{"formula": "CuSbOSe", "sg": "Aem2", "xc": "DFT-r2SCAN", "shortest Sb–O distance [angstrom]": 2.03, "shortest Cu–Se distance [angstrom]": 2.40}
{"formula": "BaPaRb2S4", "sg": "P2/m, no. 10", "xc": "r2SCAN+rVV10", "shortest Pa–S distance [angstrom]": 2.71, "shortest Ba–S distance [angstrom]": 3.09, "shortest Rb–S distance [angstrom]": 3.26}
{"formula": "B2Cs2Ga2O7", "sg": "P21/c, no. 14", "xc": "DFT-r2SCAN", "shortest B–O distance [angstrom]": 1.37, "shortest Ga–O distance [angstrom]": 1.81, "shortest Cs–O distance [angstrom]": 2.91}
{"formula": "Ir4MnP3Y2", "sg": "P-4m2, no. 115", "xc": "DFT-r2SCAN", "shortest Ir–P distance [angstrom]": 2.27, "shortest Mn–Ir distance [angstrom]": 2.41, "shortest Y–P distance [angstrom]": 3.06}
{"formula": "NaEuAs2O7", "sg": "C2", "xc": "DFT-r2SCAN", "shortest As–O distance [angstrom]": 1.66, "shortest Eu–O distance [angstrom]": 2.26, "shortest Na–O distance [angstrom]": 2.38}
{"formula": "TaNi2Pt5", "sg": "Pbam", "xc": "DFT-r2SCAN", "shortest Ta–Pt distance [angstrom]": 2.65, "shortest Ni–Pt distance [angstrom]": 2.67}
{"formula": "ordered Ba1.5Sr0.5Sb", "sg": "Immm, no. 71", "xc": "r2SCAN+rVV10", "shortest Ba–Sb distance [angstrom]": 3.51, "shortest Sr–Sb distance [angstrom]": 3.56}
{"formula": "Au10Zn2Bi", "sg": "Fmmm", "xc": "DFT-r2SCAN", "shortest Au–Zn distance [angstrom]": 2.65, "nearest-neighbour Au–Au distance [angstrom]": 2.80, "shortest Au–Bi distance [angstrom]": 3.14}
{"formula": "I3In2K", "sg": "I4/mmm, no. 139", "xc": "r2SCAN+rVV10", "shortest In–I distance [angstrom]": 3.46, "shortest K–I distance [angstrom]": 3.46}
{"formula": "F9Ga2In", "sg": "P321, no. 150", "xc": "DFT-r2SCAN", "shortest Ga–F distance [angstrom]": 1.89, "shortest In–F distance [angstrom]": 2.08}
{"formula": "AsCl6Cu2Tl", "sg": "R-3, no. 148", "xc": "r2SCAN+rVV10", "shortest Cu–Cl distance [angstrom]": 2.21, "shortest As–Cl distance [angstrom]": 2.52, "shortest Tl–Cl distance [angstrom]": 3.11}
{"formula": "Tl2HfI2Br4", "sg": "C2/m", "xc": "r2SCAN+rVV10", "shortest Hf–Br distance [angstrom]": 2.60, "shortest Hf–I distance [angstrom]": 2.86, "shortest Tl–Br distance [angstrom]": 3.43}
{"formula": "Mn3O8Pa", "sg": "C2/m, no. 12", "xc": "r2SCAN+U", "shortest Mn–O distance [angstrom]": 1.82, "shortest Pa–O distance [angstrom]": 1.99}
{"formula": "Au7Ga2Sr2", "sg": "C2/m, no. 12", "xc": "DFT-r2SCAN", "shortest Au–Ga distance [angstrom]": 2.57, "nearest-neighbour Au–Au distance [angstrom]": 2.80, "shortest Sr–Au distance [angstrom]": 3.16}
{"formula": "BaIn3Ni2", "sg": "Cmcm, no. 63", "xc": "DFT-r2SCAN", "shortest Ni–In distance [angstrom]": 2.58, "shortest Ba–In distance [angstrom]": 3.48}
{"formula": "Ir4MgTh", "sg": "F-43m, no. 216", "xc": "DFT-r2SCAN", "nearest-neighbour Ir–Ir distance [angstrom]": 2.64, "shortest Mg–Ir distance [angstrom]": 3.12, "shortest Th–Ir distance [angstrom]": 3.12}